Al substituting for Ti at the Σ3 (112)[1-10] symmetric tilt grain boundary in rock-salt TiN (substituting for Ti 1.8 Å from the boundary plane, one solute atom per 0.88 nm²) was studied in r²SCAN (remark: not checked against measurements), where its segregation energy E_seg (zero: solute substituting in bulk TiN, negative: bound) equals 0.19 eV.